Simulation summary

A neutral S atom on C's site in H-covered diamond(111) (0.88 nm² cell) was studied in r2SCAN+rVV10 (remark: this method missed its lab check; a carrier lies partly on the slab's underside; its electronic state is in doubt), where its segregation energy E(L1) − E(L8) equals -5.60 eV, its energy change on moving the substituent from the eighth atomic layer to the fourth (negative if favourable) equals -0.14 eV and its segregation energy from the eighth atomic layer to the top atomic layer, with that site's H gone to the gas as ½ H2 (negative if favourable) equals -5.98 eV.
Within HSE06-D3(BJ)//r2SCAN+rVV10, a neutral In atom on Ge's site in H-terminated Ge(111) (1.25 nm² supercell) (remark: r2SCAN+rVV10 missed its lab check) is found to have a segregation energy E(L1) − E(L8) of 0.13 eV, a segregation energy from layer 8 to layer 2, negative if favorable of 0.02 eV, a ΔE_seg from layer 8 to layer 3 (negative values favour segregation) of -0.06 eV, an energy change on moving the substituent from the eighth atomic layer to the fourth (negative if favourable) of 0.01 eV and a segregation energy from the eighth atomic layer to the top atomic layer, with that site's H gone to the gas as ½ H2 (negative if favourable) of -0.08 eV.
Within r2SCAN+rVV10, a neutral Si atom on C's site in H-passivated diamond(111) (0.88 nm² supercell) (remark: this method missed its lab check) is found to have a segregation energy E(L1) − E(L8) of -1.65 eV, a segregation energy from layer 8 to layer 2, negative if favorable of -1.35 eV, a ΔE_seg from layer 8 to layer 3 (negative values favour segregation) of -0.47 eV and an energy change on moving the substituent from the eighth atomic layer to the fourth (negative if favourable) of -0.09 eV.